Computed values

Calculations on HfSn2Te6 in C2/m with r²SCAN+D3(BJ) yield a mean distance d_avg of the 3 nearest atoms from the Te site of 2.936 Å.
With r²SCAN+D3(BJ), we obtain for PdGeTe4 in P2/m a mean distance d_avg of the 3 nearest atoms from the Te site of 2.757 Å.
With r²SCAN+D3(BJ), we obtain for HfSnTe4 in C2/m a mean distance d_avg of the 3 nearest atoms from the Te site of 2.924 Å.